tetragonal Mo3 Ta1 Ti1 (I4mm) was studied in AM05, where its volume equals 15.6 Å³ per atom.
rhombohedral Bi1 Hf2 Na1 O6 (R3) was studied in MACE-MPA-0 (machine-learned potential), where its volume equals 13.8 Å³ per atom.